Simulation summary

crystal & case & functional & remark & Sn 3d core-level shift relative to the perfect crystal [eV] & initial-state contribution to the Sn 3d core-level shift relative to the perfect crystal [eV] & screening contribution to the Sn 3d binding-energy shift with respect to the pristine crystal [eV] \\
\hline
rutile SnO2 & tin-site molybdenum (MoSn), charge +2, atom: Sn with 6 O at 2.02 to 2.18 Å, 3.2 Å from the defect & r2SCAN ΔSCF & such values missed their lab check, which had only other elements & 0.98 & 1.07 & -0.09 \\